DFT results

ωB97X-D3(BJ) run on insertion GaF₃(g) + SiHCl(g) → Ga(SiHClF)F₂(g) finished: bond length r(Ga–F) (reactant 1, reacting bond) = 1.73 Å, BO_Mayer(Ga–F) of the reacting bond in reactant 1 = 1.06, Hirshfeld charge of Ga in the first reactant = 0.83 e